{"formula": "monoclinic Pt₂GaSi", "sg": "P2₁/m", "case": "neutral interstitial Ga, 32-atom supercell, referenced to the pure elements", "xc": "AM05", "remark": "doubtful: it includes the strain energy of another functional's geometry", "defect formation energy [eV]": 2.07}
{"formula": "monoclinic CaTl₂I₄ (100)", "sg": "C2/m", "case": "19.6 Å thick film", "xc": "HSE06 hybrid DFT", "remark": "doubtful: the cells may differ in a second way, such as a distortion that only some of them made, so their differences needn't come from the stated change", "calculated band gap [eV]": 3.53}
{"formula": "tetragonal Y₄LuP₅", "sg": "I4/m", "xc": "DFT-LDA", "density of electronic states g(E) within roughly 0.4 eV on either side of the Fermi level [states/eV per atom]": 0.128}
{"formula": "Sc₂HfCu", "case": "slab model of the (110) surface, thickness ≈ 9 Å, indices referred to the ordered cell, Ag substituted for the outermost Cu", "xc": "HSE06 hybrid DFT", "calculated band gap [eV]": 0.00}
{"formula": "Ca5TaN4F2", "sg": "Amm2", "case": "neutral Ca vacancy (5-fold site), 36-atom cell", "xc": "r2SCAN meta-GGA", "remark": "doubtful: a missing or small moment may come from starting with too little spin, or none", "density of electronic states g(E) within roughly 0.4 eV on either side of the Fermi level [states/eV per atom]": 0.080}
{"formula": "ferroelectric LiTaO3", "sg": "R3c", "case": "Al substituting for Ta, 1 in 8", "xc": "AM05", "remark": "doubtful: it includes the strain energy of another functional's geometry", "ΔE_sub [eV]": 5.83}
{"formula": "monoclinic ordered Zr₀.₅Ti₀.₅Sb", "sg": "P2₁", "xc": "DFT (PBEsol)", "compression modulus [GPa]": 114}
{"formula": "monoclinic Na₂CrF₄ (010)", "sg": "P2₁/c", "case": "9.4 Å thick film", "xc": "vdW-DF-C09", "E_vac − E_VBM [eV]": 2.81}
{"formula": "monoclinic ordered NiSe₁.₅S₀.₅", "sg": "C2/m", "case": "nanosheet, 1L", "xc": "r²SCAN+D3(BJ)", "electron affinity (EA) [eV]": 5.10}
{"formula": "BaZn2Al", "sg": "R-3m", "case": "(11-20) surface, 4.4 Å film", "xc": "HSE12s", "remark": "doubtful: it includes the strain energy of another functional's geometry", "surface formation energy [J/m2]": 0.64}
{"formula": "monoclinic Sc₆Cu₂O", "sg": "P2₁/c", "case": "neutral Sc vacancy (site 2 of 3), 36-atom supercell, referenced to the pure elements", "xc": "r2SCAN meta-GGA", "defect formation energy [eV]": 2.24}
{"formula": "monoclinic Sn₃Ge₄ (001)", "sg": "C2/m", "case": "d_slab = 12.8 Å, hydrogen termination", "xc": "r2SCAN meta-GGA", "E_vac − E_VBM [eV]": 4.52}
{"formula": "monoclinic La₂CuSi₂", "sg": "C2/m", "case": "Sb substitutional on Si (3-fold site), 1/12 substitution", "xc": "DFT (PBEsol)", "density of electronic states g(E) within roughly 0.4 eV on either side of the Fermi level [states/eV per atom]": 0.615}
{"formula": "tetragonal CrAl₄", "sg": "I4/m", "xc": "r²SCAN+SOC", "calculated band gap [eV]": 0.00}
{"formula": "InAl2NP2", "sg": "Imm2", "case": "(100) surface, 5.6 Å film", "xc": "SG4", "electron affinity (EA) [eV]": 4.38}
{"formula": "orthorhombic CsAuS (010)", "sg": "Cmcm", "case": "8.4 Å thick film", "xc": "HISS", "remark": "doubtful: differences from other cells or methods may come from unequal k-meshes, smearings or other settings", "E_vac − E_VBM [eV]": 4.77}
{"formula": "tetragonal Ca₂Rh (101)", "sg": "I4/mcm", "case": "9.2 Å thick film", "xc": "r²SCAN+SOC", "work function [eV]": 2.88}
{"formula": "tetragonal Sr₃Sn₄Sb", "sg": "I4/mcm", "case": "La substitutional on Sr (11-fold site), 1/12 substitution", "xc": "WC", "density of electronic states g(E) within roughly 0.4 eV on either side of the Fermi level [states/eV per atom]": 0.441}
{"formula": "monoclinic Na₂Li₂RuO₄", "sg": "C2/m", "case": "Hg substitutional on Li, 1/6 substitution", "xc": "optPBE-vdW", "remark": "not the ground state", "M_tot per cell [μ_B]": 6.952, "largest local spin magnetic moment μ_spin [μ_B]": 1.593}
{"formula": "K2ScSbTe4", "sg": "P2/m", "case": "neutral Sc-on-Sb antisite, 32-atom cell, from the pure elements", "xc": "HSE06 hybrid DFT", "remark": "doubtful: it includes the strain energy of another functional's geometry", "defect formation energy [eV]": -3.51}
{"formula": "InI2", "sg": "Pnna", "case": "(001) surface, 16.6 Å film", "xc": "r²SCAN+SOC", "remark": "doubtful: it includes the strain energy of another functional's geometry", "surface formation energy [J/m2]": 0.04}
{"formula": "triclinic Cr₂Ni₁₃", "sg": "P1̄", "case": "neutral Ni vacancy (site 7 of 7), supercell size: 30 atoms, chemical potential limit: Ni-rich", "xc": "r2SCAN meta-GGA", "remark": "doubtful: the cells may be in different spin or electronic states, so their differences needn't come from the stated change", "defect formation energy [eV]": 0.14}
{"formula": "CaMgAu2", "sg": "R-3m", "case": "(11-20) surface, 9.3 Å film", "xc": "BLYP", "calculated band gap [eV]": 0.00}
{"formula": "tetragonal Zr₂TiNb₂N₅", "sg": "I4mm", "case": "O substitutional on N (next to 2 Nb and 4 Zr), 1/25 substitution", "xc": "DFT (PBEsol)", "density of electronic states g(E) within roughly 0.4 eV on either side of the Fermi level [states/eV per atom]": 0.391}